r2SCAN run on aluminium chloride, neutral missing Al atom in a sheet, 32-site supercell, μ_Al at the Al-rich limit finished: ΔE_f = 8.92 eV
PBEsol run on InGa2AlSb4 in R3m, #160, neutral missing Ga atom (site 2 of 2), 32-atom host supercell, chemical potentials taken from the elemental phases (remark: doubtful) finished: ΔE_f = 2.01 eV
WC run on ordered PbSe0.5Te0.5 in P1, #1, neutral missing Pb atom (site 6 of 6), 24-atom host supercell, chemical potentials taken from the elemental phases (remark: doubtful: it includes the strain energy of another functional's geometry) finished: ΔE_f = 2.21 eV
PBEsol run on TiCoNi2Al2 in Amm2, #38, neutral missing Al atom (next to 4 Al, 4 Co, 4 Ni and 2 Ti), 24-atom host supercell, chemical potentials taken from the elemental phases finished: ΔE_f = 3.07 eV
MACE-MPA-0 (machine-learned potential) run on ordered Ge0.3Si0.7 in P1, #1, neutral missing Si atom (site 2 of 7), 30-site supercell, μ_Ge at the Ge-rich limit finished: ΔE_f = 2.51 eV
PBE run on MgZnSn2O6 in R3, #146, neutral Sn-on-Zn antisite defect, 40-atom host supercell, chemical potentials taken from the elemental phases finished: ΔE_f = 1.69 eV
PBE run on ordered Hf0.5Ti0.5O2 in Pmn2_1, #31, neutral missing Hf atom, 24-atom host supercell, chemical potentials taken from the elemental phases finished: ΔE_f = 16.69 eV
PET-MAD-S 1.6 (machine-learned potential) run on ordered Sn0.125Ge0.875 in P3m1, #156, neutral Sn-on-Ge antisite defect (site 3 of 7), 32-site supercell, μ_Sn at the Sn-rich limit finished: ΔE_f = 0.22 eV